Simulation summary

Within r2SCAN on HSE06 geometries, a native N interstitial (N_i) in alpha-GaN (charge +1, spin 1, about Cs symmetry, nucleus: Ga with 4 N at 1.90 to 1.96 Å, 1.96 Å from the atom with the most spin) is found to have a nuclear quadrupole coupling constant (NQCC) of gallium-69 of 42.4 MHz and an atomic spin population (Voronoi partitioning) of 0.034 electrons.
The complex formed by a native O interstitial and a native O interstitial (O_i–O_i) in beta-Ga2O3 (C2/m, #12) (charge -1, spin 1/2, about Ci symmetry, nucleus: Ga with 5 O at 1.84 to 1.98 Å, 1.97 Å from the atom with the most spin, mean of 2 alike) was studied in PBEsol on HSE06 geometries (remark: this charge is never the stable one; the sign means little, as η is near 1), where its nuclear quadrupole coupling constant (NQCC) of gallium-69 equals 21.8 MHz.